Simulation summary

cubic ruthenium aluminide (RuAl) in No. 221, Re atom occupying an Al lattice site (Re_Al)
functional: r2SCAN
remark: not checked against measurements
formation energy relative to the most stable Re site in the extreme Ru-rich limit, where a native defect has zero formation energy: 0.00 eV
formation energy relative to the most stable Re site in the extreme Al-rich limit, where a native defect has zero formation energy: 0.00 eV
formation energy relative to the most stable Re site, at the midpoint of the chemical potential range: 0.00 eV

cubic scandium trialuminide (Al3Sc) in No. 221, Re atom occupying a Sc lattice site (Re_Sc)
functional: RPBE
remark: not checked against measurements
formation energy relative to the most stable Re site in the extreme Al-rich limit, where a native defect has zero formation energy: 0.00 eV
formation energy relative to the most stable Re site in the extreme Sc-rich limit, where a native defect has zero formation energy: 2.63 eV
formation energy relative to the most stable Re site, at the midpoint of the chemical potential range: 1.15 eV

CoSi2 in Fm-3m, Re on Si's site
functional: r2SCAN
remark: not checked against measurements
formation energy relative to the most stable Re site in the extreme Co-rich limit, where a native defect has zero formation energy: 0.00 eV
formation energy relative to the most stable Re site in the extreme Si-rich limit, where a native defect has zero formation energy: 0.39 eV
formation energy relative to the most stable Re site, at the midpoint of the chemical potential range: 0.16 eV

tetragonal copper dialuminide (CuAl2) in No. 140, Re atom occupying an Al lattice site (Re_Al)
functional: PBEsol
remark: not checked against measurements
formation energy relative to the most stable Re site in the extreme Cu-rich limit, where a native defect has zero formation energy: 0.00 eV
formation energy relative to the most stable Re site in the extreme Al-rich limit, where a native defect has zero formation energy: 1.32 eV
formation energy relative to the most stable Re site, at the midpoint of the chemical potential range: 0.65 eV